BaLaIO<sub>6</sub> (P312); r2SCAN meta-GGA; ΔE<sub>f</sub> -1.99 eV/atom
Na<sub>3</sub>Pb<sub>2</sub>NbSe<sub>6</sub> (C2/m); r2SCAN+rVV10; ΔE<sub>f</sub> -0.98 eV/atom
Fr3Te2Se2 (P-1); r2SCAN+rVV10; ΔE<sub>f</sub> -0.90 eV/atom
Sr<sub>2</sub>LaPtO<sub>6</sub> (Fm-3m); r2SCAN meta-GGA; ΔE<sub>f</sub> -2.31 eV/atom
Ba<sub>4</sub>BiAs<sub>2</sub> (I-42d); r2SCAN+rVV10; ΔE<sub>f</sub> -1.25 eV/atom
Hf<sub>2</sub>MoCo (P4/mmm); r2SCAN meta-GGA; ΔE<sub>f</sub> -0.15 eV/atom
CsSrRhO3 (C2/m); r2SCAN meta-GGA; ΔE<sub>f</sub> -1.76 eV/atom
Ni<sub>15</sub>Cu<sub>4</sub>Ge (P4/mmm); r2SCAN meta-GGA; ΔE<sub>f</sub> 0.00 eV/atom